## Be4SiN4(10-10) [#186]
r2SCAN results
work function: 5.38 eV

## YOsAl(301) [#74]
r2SCAN results
work function: 3.39 eV

## WNiBe(011) [#62], no spin
r2SCAN results
work function: 4.99 eV

## Mg3Hf5B8 [P-3m1], (0001) surface
r2SCAN results
work function: 4.04 eV

## Cu3GaTe4 [I-42m], (001) surface
r2SCAN+rVV10 results
work function: 5.36 eV

## LaTiN2 [P4/nmm], (103) surface
r2SCAN results
work function: 2.95 eV

## Ti2NbV(010) [#44]
r2SCAN results
work function: 3.44 eV

## ZrN(10-11) [#194]
PBEsol results
work function: 3.67 eV
expt.: ZrN (Fm-3m): work function 3.9 eV

## ThMnAl(001) [#74]
r2SCAN results
work function: 3.32 eV

## epsilon-FeSi [P213], (210) surface
r2SCAN results
work function: 4.72 eV

## MoMn4Ru3(11-20) [#187]
r2SCAN results
work function: 4.04 eV

## MnGa [I41/amd], (213) surface
r2SCAN results
work function: 4.30 eV

## Ni2VGe [P63/mmc], (10-10) surface
r2SCAN results
work function: 4.99 eV

## PrTh3(221) [#221]
r2SCAN results
work function: 3.25 eV

## YTi4Mn2(101) [#139]
r2SCAN results
work function: 3.61 eV

## Co5Ni [P-3m1], (0001) surface
r2SCAN results
work function: 4.40 eV

## Ni3Ga2As(031) [#62], no spin
r2SCAN results
work function: 4.50 eV

## UTi(100) [#51]
PBEsol results
work function: 4.04 eV

## YbSc2S4 [Pnma], (101) surface
r2SCAN results
work function: 4.09 eV

## ScCrCAs(10-10) [#186]
r2SCAN results
work function: 4.62 eV

## NaIn3(211) [#62]
r2SCAN results
work function: 3.73 eV

## FeNi2(100) [#65]
r2SCAN results
work function: 4.74 eV

## Ta5Re2Os8Al5(110) [#87]
r2SCAN results
work function: 4.40 eV

## Gd2CrNiSi4(101) [#59]
r2SCAN results
work function: 3.13 eV